Simulation summary

At the rVV10 level, In3AlAs3P (R3m) (remark: doubtful: it includes the strain energy of another functional's geometry) shows a ΔEf of -0.3 eV per atom.